Crystal & Symmetry & Case & Theory & Calculated largest energy gap near the Fermi level [eV] & Calculated highest occupied to lowest unoccupied eigenvalue gap [eV] \\
\hline
BaSiP2O8 & C2/m, monoclinic & Ge substituting for Si (GeSi), 1 out of 4 & DD-r2SCANH & 9.381 & 9.381 \\